Task: estimate the DFT-PBEsol result for a (001)-oriented surface of B27 iron monoboride (6.0 Å thick film) (remark: doubtful: it includes the strain energy of another functional's geometry).
Answer: surface formation energy 3.6 J m⁻²

Task: estimate the DFT-PBE result for a (0001)-oriented surface of rhombohedral elemental antimony (14.7 Å thick film).
Answer: surface formation energy 0.2 J m⁻²

Task: estimate the DFT-PBEsol result for a (110)-oriented surface of zirconium orthosilicate (space group I41/amd) (7.0 Å thick film).
Answer: surface formation energy 1.3 J m⁻²

Experimentally, Au (fcc, Fm-3m) has a mean surface energy of 1.4 J/m².
Task: estimate the DFT (LDA) result for a (110)-oriented surface of face-centered cubic gold (22.9 Å thick film).
Answer: surface formation energy 1.5 J m⁻²